Simulation summary

formula  symmetry  method  result  measured
BiAuO2  C2/c  derived from perturbation theory for the dielectric response (r2SCAN)  in-plane optical anisotropy Δn 0.546  -
Li2HgO2  I4/mmm  r2SCAN+rVV10  crystal density 7.22 g/cm³; energy relative to competing phases 100 meV atom⁻¹; crystal binding energy relative to isolated atoms 3.32 eV per atom  -
calcium magnesium silicide  P4/nmm  an independent-particle absorption spectrum (r2SCAN, shifted to G0W0's gap)  calculated offset of the absorption edge above E_g 0.11 eV  -
SnGeI4  P21  a calculation of effective masses (r2SCAN on HSE06+D3's structure, without spin-orbit coupling)  average hole effective mass 0.41 mₑ; electron effective mass for density of states calculations 2.51 mₑ; m*_e along the lightest axis 0.11 mₑ; m*_e along the heaviest axis 18.36 mₑ; interband spacing to the next-higher band at the electron band edge 0.00 eV; DOS effective mass m_d* for holes 1.64 mₑ  -
NbSiO3(PO4)  P21  r²SCAN  average volume per atom 14.9 A^3/atom  -
MoTc3Al2B4  Amm2  r²SCAN  ΔH_f -0.53 eV per atom  -
Ca2OsH6  Fm-3m  r²SCAN  calculated E_g 3.12 eV  -
LiRh3  Imm2  linear response in PBEsol  electron-phonon interaction constant λ 0.39  -
Mg6HfO8  Fm-3m  r²SCAN  magnetization M 0.00 μB/atom  -
beta-europium orthosilicate  -  r²SCAN  crystal density 6.79 g/cm³; energy relative to competing phases -53 meV atom⁻¹; crystal binding energy relative to isolated atoms 6.14 eV per atom  density = 6.67 g/cm³ (monoclinic, single crystal, 293 K)
PbSnI4  P2/m  r²SCAN  conduction-band effective mass 0.38 mₑ  -
Th2CO  R-3m  PBEsol, at 300 K with vibrations  atomic volume at 300 K with phonon contributions (PBEsol) 17.39 A^3/atom  -
bismuth sulfochloride  P21/m  optB86b-vdW  calculated E_g^dir 1.81 eV  BiSCl (SbSI type, Pnma): band gap = 1.89 eV
Cs2LiNbO4  Cmc21  r2SCAN+rVV10  crystal density 4.50 g/cm³; energy relative to competing phases 5 meV atom⁻¹; crystal binding energy relative to isolated atoms 5.17 eV per atom  -
YRuGa  Pnma  r²SCAN  magnetization M 0.00 μB/atom  -
Li2MgBr4  I-42m  r2SCAN+rVV10  magnetization M 0.00 μB/atom  -